Calculated properties

[r2SCAN] Ho₂HgO₄ (#12), at 600 K: a-axis phonon thermal conductivity κph = 3.0 W/mK, κ_lat (b axis) = 2.5 W/mK, lattice thermal conductivity along the c axis = 2.8 W/mK
[r2SCAN] YAlGe (Cmcm): electrical resistivity at 300 K = 18.0 micro-ohm cm
[r2SCAN+U] NaLiNi(PO4)F (P21/c), at 600 K: cutoff frequency for 50% of the phonon heat transport in 100 nm grains = 68 1/cm, cutoff frequency for 90% of the phonon heat transport in 100 nm grains = 331 1/cm
[r2SCAN] BaCu2Se2 (I4/mmm): frequency of the strongest IR mode = 113 1/cm, intensity of the strongest IR band = 518 km/mol, total integrated IR intensity = 881 km/mol, highest polar LO phonon frequency = 166 1/cm